SrSnSe2 in Fd-3m by PET-MAD-S 1.6 (machine-learned potential) => bulk elastic modulus 48 GPa
Al$_2$AsSb in P3m1, trigonal by DFT (r2SCAN) => bulk elastic modulus 64 GPa